Calculated properties

one Sr atom on free-standing monolayer 1T-SnS2 with one S vacancy in the upper face
functional: rev-vdW-DF2 on r2SCAN+rVV10 geometries
remark: the same calculation in r2SCAN+rVV10 missed its lab check; a lower state that displaces an atom of the sheet isn't counted
ΔE at the most stable site, relative to an adatom on the defect-free sheet: -0.75 eV

V2N (P-31m), Ta migration by the interstitial mechanism
functional: RPBE on r2SCAN geometries
remark: not checked against measurements; a lower path may be missing
barrier to migration parallel to the (001) plane: 1.63 eV
upper bound on the migration barrier for three-dimensional diffusion: 2.57 eV
dissolution energy of Ta at the rate-limiting saddle point (reference: bulk tantalum): 7.17 eV
migration barrier for purely interstitial diffusion, without occupying a host lattice site: 2.30 eV

Hf0.5Zr0.5O2 with the monoclinic P21/c structure and dual cation substitution by Mg (3.12%) and Ta (6.25%), fully relaxed Zr15Hf14Ta2MgO64 supercell, one special quasi-random structure
functional: HSE06 on r2SCAN+rVV10 geometries
remark: not checked against measurements
calculated band-gap energy (counting any defect levels): 5.16 eV

LaF3(0001) surface, ligand transfer F* + SiHCl3 → Cl* + SiHFCl2, which hands Cl to a top La atom (originally bonded to 9 F), 1.33 nm² surface cell
functional: RPBE//r2SCAN+rVV10
remark: r2SCAN+rVV10 missed its lab check on barriers; a higher saddle may lie on the way; a more strongly bound state lies off this path; other bonds change too
E_a,overall (largest rise from any state to a later one, incl. desorption): 0.52 eV

a single Cu adatom on two layers of pseudomorphic Ag on Pt(111)
functional: RPBE
remark: not checked against measurements; the added element's arrangement is assumed
minimum activation energy for surface diffusion by hopping: 0.026 eV

Pd in place of one Cu atom 2.1 Å below the Cu(111) surface
functional: rev-vdW-DF2
remark: this method missed its lab check on pure metals
Pd_Cu defect formation energy with chemical potentials from solid Pd and solid Cu: -0.35 eV
segregation energy relative to the equivalent site 4.1 Å below the surface (negative if this site is favored): 0.08 eV

gas-phase ion-pair formation e⁻ + HfCl2(NEtMe) → HfCl2⁻ + NEtMe⁺ (rearranged) + e⁻
functional: CCSD(T)//ωB97X-D3(BJ)
remark: not checked against measurements
minimum energy thermochemically required for the reaction at 0 K: 7.96 eV

amorphous InGaO_x (In/Ga = 2/1), O atom (neighbours In at 2.05 Å (which has 5 O), In at 2.06 Å (5 O), In at 2.16 Å (6 O); 2.6 Å from the defect) at an O vacancy (charge +2; the missing O was bonded to 4 In; nearest metals In at 2.3 Å, In at 2.4 Å, In at 2.5 Å, In at 2.8 Å and In at 3.0 Å), 1 eV broadening, energies calibrated against the measured ZnO peak
functional: LAK with a full core hole on r2SCAN geometries
remark: such values missed their lab check; a learned potential made the glass
O K-edge onset energy (σ = 0.25 Mb): 531.09 eV
center of gravity of the O K-edge absorption from 528 to 548 eV: 538.38 eV
O K-edge XANES peak energy (peak 1 of 4): 532.1 eV
O K-edge XAS peak position (peak 2 of 4): 536.2 eV
position of the 3rd of 4 oxygen K-edge X-ray absorption peaks: 538.1 eV
O K-edge XANES peak energy (peak 4 of 4): 545.1 eV

Ag solute at the bcc Mo Σ7 (321)[-111] STGB, sitting substitutionally on Mo positions, solute excess counted as 2.69 solute atoms per nm²
functional: r2SCAN + Landauer transport
remark: this method missed its lab check on pure metals' clean boundaries; the solute changed the boundary's structure; may not be converged
increase in resistance-area product over the clean boundary: 0.122 fΩ m²
area-normalized resistance: 0.888 fΩ m²
electron reflection coefficient R (mean): 51.4 %
Landauer conductance per unit area: 0.5788 ×10¹⁵ S/m²

carbon on the oxygen site with added fluorine near the interface of a-HfO2 on a-InGaZnO4, 6.1 Å deep in a-InGaZnO4, measured from interface 1
functional: HSE06
remark: one site in one model; a metastable level; includes a wider rearrangement of the stack; this method missed its lab check
thermodynamic transition level ε(+4/+3) relative to the valence band maximum of amorphous InGaZnO4: 0.79 eV

product complex for the gas-phase silylation reaction ZrF4 + Si2Cl6 → Zr(SiCl3)F3 + SiCl3F, calculated as a singlet
functional: PBE0-D3(BJ)//ωB97X-D3(BJ)
remark: not checked against measurements
enthalpy relative to the separated reactants at 298 K: 48.3 kJ/mol

amorphous phase of In-Ga-Zn-O with 10:1:1 cation stoichiometry, Ga atom (bonded to 4 O; to 5 O without the defect; 3.58 Å from the defect) at interstitial H (charge -1; as H on metal; nearest metals In at 1.8 Å, Zn at 2.2 Å, In at 2.8 Å, In at 3.2 Å and In at 3.2 Å)
functional: LAK on r2SCAN geometries
remark: such values missed their lab check; a learned potential made the glass; usually not the lowest form at this charge; includes a lasting rearrangement of the glass
⁷¹Ga quadrupole coupling constant (C_Q): 21.5 MHz

fluorinated (111) surface of cubic bixbyite In2O3, 3.4 F atoms/nm², reaction In* + PEt3(g) → In(PEt3)* at a top In atom (originally bonded to 3 O and 3 F), 1.78 nm² surface cell
functional: rev-vdW-DF2//r2SCAN+rVV10
remark: not checked against measurements; a state may be metastable
ΔE_rxn for the ligand-uptake step: -1.12 eV

gaseous Mg2(thd)2(dmamp)2 in the saturated vapor over solid Mg2(thd)2(dmamp)2, molecular solid crystallizing in P-1, primitive cell containing 1 formula unit
functional: r2SCAN+rVV10//rev-vdW-DF2
remark: the same calculation in rev-vdW-DF2 missed its lab check on differences between like compounds; melting and decomposition are ignored; a very soft mode may overstate the entropy and pressure
mole fraction at the temperature giving a vapor pressure of 1 Torr: 1

boundary diffusion of the substitutional-Co/Al-site-vacancy pair along the Σ3 (111) symmetric tilt boundary with [1-10] tilt axis in CsCl-type IrAl
functional: r2SCAN
remark: not checked against measurements; the defect probably lies lower away from the boundary; its electronic state is unsure
segregation energy referenced to the identical defect in bulk IrAl (negative values favor segregation): 2.28 eV

bare β-Ga2O3(010), Ga atom (in C2H6Ga; bonded to 2 C, and to 2 O of the surface) of reacted GaMe3 (split into C2H6Ga (on O) and CH3 (on Ga)), coverage 0.73 per nm²
functional: r2SCAN ΔSCF on r2SCAN+rVV10 geometries
remark: its lab check passed, but had no case like this; the surface is metastable, as it has a lower form; other products may be lower
Ga 2p3/2 binding energy shift relative to the substrate peak: -0.20 eV
Ga 2p3/2 initial-state shift vs. the substrate line: 0.01 eV
Ga 2p3/2 final-state shift vs. the substrate line: -0.21 eV

tantalum trialuminide (I4/mmm), D0₂₂ structure, uniaxial strain normal to (001), lateral dimensions fixed
functional: r2SCAN
remark: not checked against measurements; approximate; only a few wavevectors were tested
soft-phonon-limited theoretical strength (true stress): 29.2 GPa
tensile engineering strain at first instability: 15.6 %

hydroxyl-covered (0001) face of alpha-Al2O3 with 15.3 bridged OH groups/nm², band of the bend of OH bonded to two Al (the 3rd highest in wavenumber of 3 such; 4 modes per cell) at the reacting site after the step O-H* + (O)2HfCl2* → (O)3HfCl* + HCl (earlier: HfCl4 binds at O-H and loses Cl as HCl, then the grafted group loses Cl as HCl to another O-H), cell area 1.4 nm²
functional: r2SCAN+rVV10
remark: such values missed their lab check in r2SCAN+rVV10; the product may have lower forms; less sure, as it couples to atoms that were held
intensity-weighted harmonic frequency ΣI_iω_i/ΣI_i: 763 cm⁻¹

clean RuO2(110), ordered monolayer of the amine C4H11N (R-NH2 → RNH2*, R = butyl), coverage 2.55 molecules nm⁻², 1 per surface cell
functional: rev-vdW-DF2
remark: this kind of calculation missed its lab check; r2SCAN+rVV10's magnetism here may be an artefact; such tilts were far too large; without spin, though the layer may be magnetic
angle between the chain axis and the surface normal: 71 deg

Au_i in amorphous HfO2, charge state +1, E_F at midgap, averaged over the lowest-energy site of each cell
functional: PBEsol on r2SCAN geometries
remark: not checked against measurements; a learned potential made the glass; this method may prefer other sites
solution energy with respect to elemental bulk Au: 1.96 eV
solution energy relative to a free Au atom: -1.78 eV

EtCp adsorbed on Ni/Si-terminated NiSi(111) precovered with 1.3 (EtCp) per nm², surface cell area 1.54 nm²
functional: optB88-vdW//rev-vdW-DF2
remark: the same calculation in rev-vdW-DF2 missed its lab check on clean surfaces; the clean surface's cell may differ in width
adsorption energy relative to that on the clean surface (positive = destabilized): 0.05 eV

the reaction cyclo[C(CHCH2)CHCHCHCH]* → cyclo[C(CHCH)CHCHCHCH]* + H* on Rh(100)
functional: rev-vdW-DF2
d_TS(C-H), breaking bond: 1.62 Å
ν_imag of the transition state (magnitude, slab frozen): 786 cm⁻¹
Bader charge on the adsorbate in the transition state (net): -0.37 e
ΔE_ZPE‡ for the forward reaction: -0.15 eV

bare tetragonal SrTiO3(001), TiO2-ended, ordered monolayer of the alcohol C10H5F17O (R-OH → RO* + H*, R = 1H,1H,2H,2H-perfluorodecyl, H* on a surface anion)
functional: optB88-vdW on rev-vdW-DF2 geometries
remark: not checked against measurements; a small difference, which magnifies errors
energy change per molecule added on taking the packing density from 1.65 to 2.20 per nm² (negative if energy is released): -1.5 eV
energy change per molecule added on taking the packing density from 2.20 to 3.30 per nm² (negative if energy is released): -2.5 eV

first transition state in the aqueous cleavage of the Si-H bond of SiH(OH)2-H by HF2⁻, 3 further explicit waters, etchant at 1 mol/L, associative path; at this point: Si-F forms
functional: ωB97M-V/SMD//B3LYP-D4
WBI of the Si–H bond to the leaving group: 0.87
IAO partial charge of the central Si: 1.37 e
IAO charge on the leaving H: -0.21 e
Wiberg bond order of the Si–F bond being formed: 0.19

TaTiN2 (I41/amd), H_{i} migration, (001) in-plane diffusion, highest-lying saddle configuration, hydrogen neighboured by 1 N
functional: r2SCAN
remark: the real crystal is probably full of vacancies, unlike this ideal one; rough, from a coarse k-mesh
Ω_rel: 4.9 Å³

wurtzite aluminum nitride, H_{i}-Ca_{Al} pair, lowest-energy structure taken separately for each charge
functional: r2SCAN
remark: the pair may not be bound; not checked against measurements
(0/-2) CTL above the VBM: 3.55 eV
pressure derivative of the (0/-2) level position above the valence-band maximum: 8 meV/GPa
pressure coefficient of E_C − ε(0/-2): 34 meV/GPa

amorphous InGaO_x (In/Ga = 3/1), O atom (bonded to 4 In; 3.91 Å from the defect) at interstitial H (charge +1; as a hydroxyl; nearest metals Ga at 2.2 Å, In at 2.6 Å, In at 3.0 Å, Ga at 3.1 Å and In at 3.2 Å)
functional: LAK on r2SCAN geometries
remark: such values missed their lab check; a learned potential made the glass
nuclear quadrupole coupling constant C_Q of ¹⁷O: -2.93 MHz

gas-phase abstraction from TaF5 by GeH3 to form TaF4 and GeH3F
functional: ωB97X-D3(BJ)
reaction entropy ΔS_r (298 K, 1 bar): 12.9 J/(mol K)
zero-point energy correction to the reaction enthalpy: 6.1 kJ/mol

selenium-doped GaSb (F-43m) with a dopant concentration of 5.5×10²⁰ atoms/cm³ (3.12% of the antimony replaced), periodically repeated neutral impurity, at the pure host's r2SCAN+rVV10 lattice constants, SOC not included
functional: r2SCAN
remark: the same calculation in HSE06 missed its lab check
Burstein–Moss shift of the undoped host at the same electron concentration in the rigid-band approximation: 0.592 eV
electron effective mass from the plasma frequency (undoped host, rigid bands, same n): 0.171 m0
unscreened Drude plasma frequency of the pure host with equivalent rigid-band electron doping: 2.11 eV

bare m-HfO2(-111) surface, ligand transfer O* + WOF4 → O-WOF3* + F*, which hands F to a top Hf atom (originally bonded to 6 O), 1.31 nm² surface cell
functional: HSE06-D3(BJ)//r2SCAN+rVV10
remark: not checked against measurements
adsorption energy before reaction (negative if bound): -3.33 eV
reaction energy from the separated reactants to the product: -3.01 eV

wurtzite zinc(II) oxide (P63mc), Vac_{O}-N_{O} pair, charge +2, Cs symmetry, atom: the defect's N, with 4 Zn as neighbours
functional: r2SCAN
on-site force constant along the stiffest axis (all other atoms fixed): 20.5 eV/Å²
on-site IFC (intermediate axis, other atoms fixed): 11.5 eV/Å²
on-site force constant along the softest direction (all other atoms fixed): 9.20 eV/Å²

monoclinic zirconium oxide, Zn_{Zr} center, charge -1, spin 1/2, about C1 symmetry, nucleus: Zr with 7 O at 2.08 to 2.20 Å, 2.08 Å from the atom with the most spin
functional: DD-PBE0 on HSE06 geometries
remark: this charge is never the stable one
⁹¹Zr quadrupole coupling constant C_Q: -36.5 MHz
N↑ − N↓ in the atom's Voronoi cell: -0.018 electrons